{"compound": "2H-MoS2 (P63/mmc) doped on the S site to Cl/(Cl + S) = 6.25% (2.3×10²¹ cm⁻³)", "system": "bulk, supercell with neutral dopants, fixed undoped r2SCAN+rVV10 lattice, Wyckoff site symmetry 3m, spin-orbit coupling omitted", "method": "HSE06 on r2SCAN+rVV10 geometries", "remark": "not checked against measurements; another form is close in energy, and other methods may prefer it; unreliable, as the coarse k-mesh may polarize the carriers falsely", "spin splitting of the valence band edge (minority minus majority) [eV]": 0.104}